Simulation summary

- Mg3Cd4ZnO8 (Pmm2), neutral Cd vacancy (site 2 of 3), 32-atom cell: r2SCAN+D3(BJ)-ATM (remark: doubtful: the moment doesn't fit the electron count, so bands are partly filled on this k-mesh) net spin moment of the cell 1.75 μB, largest spin moment on one atom 0.246 μB
- ordered Ta0.25Nb0.75As0.5P0.5 (#8): PBEsol bulk modulus 193 GPa
- KO2Cl (Cmcm): r2SCANh theoretical widest gap near the Fermi level 3.603 eV, theoretical gap between filled and empty levels 3.603 eV
- Cs2BiF6(1 1 1) surface (#225), 5.4 Å film: r2SCAN+SOC work function 5.45 eV
- MoRh3Zn2(1 0 1) surface (#123), 5.4 Å film: r2SCAN+SOC surface energy 2.19 J/m²
- ordered Ba0.5Ca0.5CuSi(11-20) surface (#164), 4.1 Å film: vdW-DF3-opt1 (remark: doubtful: it includes the strain energy of another functional's geometry) surface energy 1.07 J/m²
- chalcopyrite zinc germanium arsenide, P_Zn defect, 1 in 16: r2SCAN (remark: doubtful) substitution energy 3.26 eV
- Nb2VO6 (#12): HSE06 density 4.912 g/cm³, mean distance to the nearest neighbour 1.876 Å, lattice constant a 9.859 Å, lattice constant b 3.719 Å, lattice constant c 6.824 Å, β of the conventional cell 116.0 °
- Co11Pd3 (#156): LDA (VWN) density of states within about 0.4 eV of the Fermi level 1.011 states/eV per atom, spin polarisation near the Fermi level -48.32 %, largest spin moment on one atom 1.751 μB
- BaCuCrTeS2 (#11): SevenNet-0 (machine-learned potential) transverse speed of sound in a polycrystal 1.883 km/s, elastic Debye temperature 218.1 K
- SrCuNiP2 (#119): HSEsol density of states within about 0.2 eV of the Fermi level 0.235 states/eV per atom
- Y2RhSn(1 0 0) surface (#11), 5.8 Å film: TASK work function 3.46 eV
- SrTlO2Br(0 0 1) surface (#11), 16.4 Å film: optPBE-vdW ionization potential 5.44 eV
- SrYCuS3 (P21/m), neutral S vacancy (next to 2 Sr and 3 Y), 36-atom cell: HSE06 theoretical widest gap near the Fermi level 1.110 eV, net spin moment of the cell 0.000 μB, largest spin moment on one atom 0.001 μB
- Ti3Mo5(0 1 0) surface (#12), 9.0 Å film: r2SCAN+D3(BJ)-ATM density of states within about 0.2 eV of the Fermi level 1.025 states/eV per atom
- Pd8SbP2 (#12): HSE06 theoretical band gap 0.00 eV
- PtCo2CuRuAl5 (Cm): r2SCAN formation energy -0.47 eV per atom
- Bi3InSb2Te9 (#8): HSEsol+SOC theoretical band gap 0.17 eV
- Ni2As (Fm-3m), (111) surface, 12.5 Å film: HSE06 density of states within about 0.2 eV of the Fermi level 0.651 states/eV per atom
- ScAsTe(1 0 0) surface (#129), 5.8 Å film: r2SCAN mean distance to the nearest neighbour 2.874 Å, distance between the film's outermost nuclei 4.154 Å, shortest distance between two atoms 2.755 Å
- NbCoAl (#38): HSE06 density of states within about 0.4 eV of the Fermi level 0.613 states/eV per atom
- Ag4CuIn (#8), neutral H_i defect, 36-atom cell: HSE12 density of states within about 0.4 eV of the Fermi level 0.202 states/eV per atom
- In2GaAl4P7 (#44), Tl_In defect, 1 in 4: GW (G₀W₀@r2SCAN) theoretical widest gap near the Fermi level 1.960 eV, theoretical gap between filled and empty levels 1.960 eV
- Ag6Al (C2/m), (001) surface, 6.3 Å film: PBEsol theoretical band gap 0.00 eV
- V5Pd (C2/m): PBEsol lowest optical phonon at the zone centre (negative if imaginary) 150.8 cm⁻¹
- Mg2RuIn (P63/mmc), (0001) surface, 4.2 Å film: HSE06 (remark: doubtful: it includes the strain energy of another functional's geometry) surface energy 1.04 J/m²
- thortveitite-type scandium pyrogermanate (#12), Ru_Ge defect, 1 in 6: PBEsol (remark: doubtful) theoretical widest gap near the Fermi level 2.192 eV
- NbMnRuIr (F-43m): PBEsol+SOC density of states within about 0.2 eV of the Fermi level 0.411 states/eV per atom, largest spin moment on one atom 3.611 μB, largest orbital moment on one atom, in size 0.036 μB
- ScPd7Ga2(1 0 0) surface (#139), 6.0 Å film: r2SCAN work function 4.48 eV
- Mg6VFeO8 (#123), neutral Vac_O defect (next to 2 Fe and 4 Mg), 32-atom cell: v2-sregTM density of states within about 0.4 eV of the Fermi level 0.221 states/eV per atom, spin polarisation near the Fermi level 26.87 %, net spin moment of the cell 11.97 μB, largest spin moment on one atom 3.137 μB
- Fe4P2O11 (#2): r2SCAN (remark: not the ground state) largest spin moment on one atom 4.187 μB
- FeNiCu2 (#99): LDA (remark: doubtful: it includes the strain energy of another functional's geometry) formation energy 0.07 eV per atom